formula	space group	system	method	remark	result
GaAl2P3	#156	neutral vacancy on the P sublattice (next to 4 Al), 24-atom supercell, elemental reference states	PBEsol+D3	doubtful: it includes the strain energy of another functional's geometry	formation energy 3.99 eV
YTlSSe	#186	Br atom occupying a S lattice site, 1/8 substitution	LC-ωPBE	doubtful	calculated widest gap near the Fermi level 4.160 eV
TlP5	#26	-	DD-RSH-CAM	-	calculated widest gap near the Fermi level 1.699 eV; calculated gap between filled and empty levels 1.699 eV
Ba2Pt5Au5	Pmmm	Pd substituting for Au (6-fold site), 1 in 10	r2SCAN meta-GGA	-	density of states within about 0.4 eV of the Fermi level 0.472 states/eV per atom
CuTa2O6	#44	(100)-oriented surface, slab thickness = 8.5 Å	DFT (PBEsol)	-	ionization potential 6.78 eV
CaN6	#70	-	DD-PBE0	-	calculated widest gap near the Fermi level 6.248 eV; calculated gap between filled and empty levels 6.248 eV
Ta4AlB10	P6/mmm	Nb substituting for Ta (site 1 of 2), 25% Nb	DFT-LDA	-	density of states within about 0.4 eV of the Fermi level 0.261 states/eV per atom
HfTaSeTe3	#6	-	rVV10	-	density of states within about 0.4 eV of the Fermi level 0.494 states/eV per atom